DFT results

| formula | symmetry | theory | elastic constant (C11) [GPa] | elastic constant (C12) [GPa] | elastic constant (C13) [GPa] | elastic constant (C33) [GPa] | elastic constant (C44) [GPa] | elastic constant (C14) [GPa] |
|---|---|---|---|---|---|---|---|---|
| In2AlCrO6 | R3 | r2SCAN+U | 375 | 164 | 116 | 255 | 102 | 6.5 |